{"formula": "InGaO3", "sg": "P61", "case": "uniaxial strain ∥ [0001]: -2%", "xc": "HSE06", "a-axis length [Å]": 6.087, "c [Å]": 14.91, "density [g/cm^3]": 4.843, "average nearest-neighbor distance [Å]": 1.880, "shortest center-to-vertex distance in the O coordination polyhedron [Å]": 1.818, "longest O–neighbour distance in the first coordination sphere [Å]": 1.889}